{"compound": "ordered Zn0.5Cd0.5As2", "space_group": "#22", "system": "periodic 1/1 multilayer", "method": "DFT (PBEsol)", "transverse speed of sound in a polycrystal [km/s]": 2.051, "elastic Debye temperature [K]": 240.6}
{"compound": "FeRuTa6", "space_group": "#38", "system": "periodic 1/1 multilayer", "method": "DFT (PBEsol)", "transverse speed of sound in a polycrystal [km/s]": 2.342, "elastic Debye temperature [K]": 310.0}
{"compound": "Ga4P2SbAs", "space_group": "Cm", "system": "1 + 1 superlattice", "method": "GFN1-xTB (tight binding)", "transverse speed of sound in a polycrystal [km/s]": 2.614, "elastic Debye temperature [K]": 299.6}
{"compound": "Co6NiPt", "space_group": "#123", "system": "periodic 1/1 multilayer", "method": "DFT (PBEsol)", "transverse speed of sound in a polycrystal [km/s]": 3.218, "elastic Debye temperature [K]": 478.8}
{"compound": "MnCuCo4Sn2", "space_group": "P4/mmm", "system": "1 + 1 superlattice", "method": "r2SCAN meta-GGA", "remark": "doubtful: it relaxed to a cell whose proportions differ from the given one's by over 8%", "transverse speed of sound in a polycrystal [km/s]": 2.857, "elastic Debye temperature [K]": 399.9}
{"compound": "SiGeS4", "space_group": "I-4", "system": "1 + 1 superlattice", "method": "optB88-vdW", "remark": "doubtful: it relaxed to a cell whose proportions differ from the given one's by over 8%", "transverse speed of sound in a polycrystal [km/s]": 2.670, "elastic Debye temperature [K]": 310.2}
{"compound": "Eu2FHLi2Te2", "space_group": "#115", "system": "periodic 1/1 multilayer", "method": "DFT (PBEsol)", "transverse speed of sound in a polycrystal [km/s]": 2.101, "elastic Debye temperature [K]": 254.8}
{"compound": "B2CoPd", "space_group": "#26", "system": "periodic 1/1 multilayer", "method": "DFT (PBEsol)", "transverse speed of sound in a polycrystal [km/s]": 3.234, "elastic Debye temperature [K]": 521.2}